{"compound": "PdPtS2", "space_group": "P42/m", "method": "HSE06", "κph(300 K) along a from HSE06 Boltzmann transport calculations [W/(m·K)]": 30.28, "lattice thermal conductivity along the b axis at room temperature from the Boltzmann transport equation with HSE06 [W/(m·K)]": 30.28, "κL along c at room temperature (HSE06, phonon BTE) [W/(m·K)]": 32.22, "phonon MFP at 50% of cumulative κL at room temperature from the HSE06 Boltzmann transport equation [nm]": 194.5, "mean lattice contribution to the thermal conductivity at room temperature with all elements monoisotopic (Boltzmann equation, HSE06) [W/(m·K)]": 34.52, "HSE06-BTE ratio of four-phonon to total scattering for heat-conducting modes at room temperature [%]": 12.0}
{"compound": "Cd1 Cu2 S2 Si1 Te2", "space_group": "C2", "method": "HSE06", "κph(300 K) along a from HSE06 Boltzmann transport calculations [W/(m·K)]": 3.22, "lattice thermal conductivity along the b axis at room temperature from the Boltzmann transport equation with HSE06 [W/(m·K)]": 3.62, "κL along c at room temperature (HSE06, phonon BTE) [W/(m·K)]": 3.65, "phonon MFP at 50% of cumulative κL at room temperature from the HSE06 Boltzmann transport equation [nm]": 127.6, "mean lattice contribution to the thermal conductivity at room temperature with all elements monoisotopic (Boltzmann equation, HSE06) [W/(m·K)]": 3.51, "HSE06-BTE ratio of four-phonon to total scattering for heat-conducting modes at room temperature [%]": 13.5}
{"compound": "Cu2FeSiSe4", "space_group": "I-42m", "method": "HSE06", "remark": "without scattering by spins", "κph(300 K) along a from HSE06 Boltzmann transport calculations [W/(m·K)]": 5.24, "lattice thermal conductivity along the b axis at room temperature from the Boltzmann transport equation with HSE06 [W/(m·K)]": 5.24, "κL along c at room temperature (HSE06, phonon BTE) [W/(m·K)]": 4.53, "mean lattice contribution to the thermal conductivity at room temperature with all elements monoisotopic (Boltzmann equation, HSE06) [W/(m·K)]": 5.06, "phonon thermal conductivity in the direction of highest conductivity at room temperature from HSE06 Boltzmann transport calculations [W/(m·K)]": 5.24}
{"compound": "Cu2MgO4 (copper magnesium oxide)", "space_group": "I41/amd", "method": "HSE06", "κph(300 K) along a from HSE06 Boltzmann transport calculations [W/(m·K)]": 47.51, "lattice thermal conductivity along the b axis at room temperature from the Boltzmann transport equation with HSE06 [W/(m·K)]": 47.51, "κL along c at room temperature (HSE06, phonon BTE) [W/(m·K)]": 6.53, "phonon MFP at 50% of cumulative κL at room temperature from the HSE06 Boltzmann transport equation [nm]": 59.3, "mean lattice contribution to the thermal conductivity at room temperature with all elements monoisotopic (Boltzmann equation, HSE06) [W/(m·K)]": 34.65, "HSE06-BTE ratio of four-phonon to total scattering for heat-conducting modes at room temperature [%]": 6.1}